compound, system, functional, density of states within about 0.2 eV of the Fermi energy [states/eV per atom]
NiAs-type VP, "(10-10) surface plane, thickness t = 8.0 Å", GGA-PBEsol, 0.906